First-principles data

With DFT (PBEsol), we obtain for Al-site Ti at the [001] symmetric tilt Σ5 (310) boundary in the L1₂ intermetallic Al₃Sc (one impurity atom per 1.06 nm²) (remark: not checked against measurements) a segregation energy at the most stable site, relative to a substitutional site in bulk Al₃Sc (negative = favorable segregation) of -1.42 eV.